Crystal; Case; Functional; Remark; Polarization switching barrier [meV per formula unit]
Ca/Si co-substituted wurtzite Al0.75Sc0.25N with cation-site fractions of 2.08% Ca and 2.08% Si; zero stress, single Al34Sc12SiCaN48 SQS, lowest-energy unconstrained switching path found, 48 f.u. reversed; LDA; not checked against measurements; 71.6